Calculated properties

According to HSE12, Ge4C [R3m] (+1% biaxial strain in the (0001) plane) (remark: doubtful) has a calculated smallest direct gap of 0.234 eV. At the DFT-HSE06 level, Rb3ClBr2 [P-3m1] shows a lowest optical phonon at the zone centre (negative if imaginary) of 44.33 cm⁻¹.